Simulation summary

[r²SCAN] Ni3Bi2S2 in C2/m: calculated density = 8.48 g/cm³, decomposition energy (negative if stable) = -10 meV atom⁻¹, cohesive energy of the solid = 3.81 eV/atom, density of states at the Fermi level = 0.29 per eV per atom; vs measured: Ni3Bi2S2 (parkerite, Pmc21): density = 8.4 g/cm³
[r²SCAN+rVV10] I6TcV in Pmn21: current spin polarization along the optimal direction = 0.0 %, max. AM spin splitting = 0.00 eV, average altermagnetic (AM) splitting of opposite-spin bands = 0.000 eV, altermagnetic (AM) stabilisation energy ΔE = min(E_non-AM) − min(E_AM) = -3.0 meV per magnetic atom
[r²SCAN+U] CsO8S2V in P-3 (remark: the magnetic order is undecided): magnetic moment = 0.17 μB per atom
[r²SCAN] MgPd2Ti2V in P4/mmm: bulk modulus B = 122 GPa
[r²SCAN] KScBr4 in P-1: calculated E_g^dir = 3.59 eV
[r²SCAN] Co in P63/mmc: maximum local magnetic moment = 1.94 μB, J_s = 1.96 T, spin polarization ratio at the Fermi energy (absolute value) = 63 %, magnetic energy difference ΔE = E_other − E_FM (lowest-energy other order) = 63 meV per magnetic atom; vs measured: Co (hcp, P63/mmc): saturation magnetisation = 1.81 T; Co (phase not stated): ordered moment = 1.71 μB (for Co, net of 3d and 4s parts, neutron diffraction)
[r²SCAN] Gd2Si2Te in R-3m: volume per atom = 23.7 Å³/atom
[GGA-PBE] Al3Pt3Si4 in Im-3m: volume per atom = 16.0 Å³/atom